When Pd₂TiZn in I4/mmm, no. 139 is calculated with r2SCAN, the bulk modulus is 173 GPa.
When GeNb₂Si₇W₂ in P4mm, no. 99 is calculated with MACE-MPA-0 (machine-learned potential), the bulk modulus is 225 GPa.
When Hg₂MgS₂Te₂Zn in Fmm2, no. 42 is calculated with BEEF-vdW, the bulk modulus is 40 GPa.
We ran PBEsol on AsIn₄PSb₂ in Amm2, no. 38 and found that its bulk modulus is 50 GPa.
When WNbSiGe in Pmm2 is calculated with PBEsol, the bulk modulus is 190 GPa.
When KRhSe₂ in R-3m, no. 166 is calculated with PBEsol, the bulk modulus is 58 GPa.
We ran HSE06 on CGeSi₅Sn in Pmm2, no. 25 and found that its bulk modulus is 94 GPa.
When Ta₇Zr in P4/mmm, no. 123 is calculated with PBEsol, the bulk modulus is 186 GPa.
When NiPtTa₁₀ in C2/m, no. 12 is calculated with MACE-MPA-0 (machine-learned potential), the bulk modulus is 209 GPa.
When CdKLiS₂ in P3m1, no. 156 is calculated with PBEsol, the bulk modulus is 36 GPa.
When RuTa₅ in C2/m, no. 12 is calculated with PET-OMat-S (machine-learned potential), the bulk modulus is 212 GPa.
We ran MACE-MPA-0 (machine-learned potential) on NaPSn in R3m, no. 160 and found that its bulk modulus is 33 GPa.